Within r²SCAN with a full core hole, the O atom (of those within 4 Å) whose 1s level changes most at an O vacancy (charge 0) in amorphous InGaZnO_x (In/Ga/Zn molar ratio 1/3/2) (remark: such values missed their lab check; a learned potential made the glass; some sites include a lasting rearrangement of the glass) is found to have an O K-edge XAS centroid shift std. dev. (1σ, 32 sites) of 0.21 eV, a 10-site average of the K-edge NEXAFS centroid shift for O bonded to 2 Ga and 1 Zn, with respect to the same atom in the defect-free cell of 0.12 eV, a 5-site average of the K-edge NEXAFS centroid shift for O bonded to 1 Ga and 3 Zn, with respect to the same atom in the defect-free cell of 0.06 eV, a per-atom defect-induced shift of the O K-edge centroid, averaged over the 4 O sites coordinated by 1 In, 2 Ga and 1 Zn of -0.05 eV and a per-atom defect-induced shift of the O K-edge centroid, averaged over the 3 O sites coordinated by 1 In, 1 Ga and 1 Zn of 0.10 eV.